LaRuGeSi in P2₁/m by r2SCAN → volume 19.7 Å³/atom
Ti₂Mn₂Ni₂GaAl in P-4m2 by LDA (remark: without LO-TO splitting) → highest zone-center phonon frequency 379 cm-1